Calculated properties

Compound  Symmetry  System  Method  δIS(¹²¹Sb) [mm/s]
AcSbTe  P4/nmm, #129  element: Sb  r2SCAN, calibrated  -1.31
Li3SbBr6  C2/m, #12  -  r2SCAN+rVV10, calibrated  -9.83
antimony(III) bromide (SbBr3)  P6_3/mcm, #193  -  r2SCAN+rVV10, calibrated  -9.71